DFT results

InAl3N2As2 [P3m1] (at 10 GPa) was studied in vdW-DF3-opt1, where its density of states within about 0.2 eV of the Fermi level equals 0.086 states/eV per atom.

Li2ZnSiS4 [Pmn21] was studied in PBEsol+D3, where its volume equals 18.7 Å³/atom.

Within HSEsol, In4AlPAs4 [Imm2] (+2% strain applied along the [100] axis) is found to have a computed band gap of 0.93 eV.

Within DFT-PBEsol, SrCuH3 [Cmc2_1] (under 5 GPa pressure) (remark: doubtful) is found to have a static permittivity of 11.9.

Within DFT-r2SCAN, Ti5ZnAl4 [P4/mmm] is found to have a phonon-limited resistivity at 300 K of 26.0 μΩ cm.

Within optB88-vdW, PbSn3Te4 [Cmmm] is found to have an energy of formation of -0.34 eV/atom.

SrO2 [Immm] was studied in DFT-r2SCAN, where its computed band gap equals 2.59 eV.

Ga2Al2PAs3 [Fmm2] (+1.5% biaxial strain in (001), no Poisson relaxation) was studied in GFN1-xTB (tight binding), where its energy relative to the unstrained cell equals 4.294 meV/atom and its mean in-plane stress, positive in tension equals 1.886 GPa.

LaZnPO [R-3m] was studied in DFT (LDA), where its energy of formation equals -2.06 eV/atom.

MoCu3Zn2 [P4/mmm] was studied in DFT-r2SCAN, where its energy of formation equals 0.02 eV/atom.

Within DFT-PBEsol, Ti2CuGe [P4/mmm] ((001) biaxial strain, ε = -1%) is found to have a lowest optical phonon at the zone centre (negative if imaginary) of 130.3 cm⁻¹.

Within vdW-DF3-opt1, Ta2V4N3 [C2/m] is found to have an energy of formation of -1.10 eV/atom.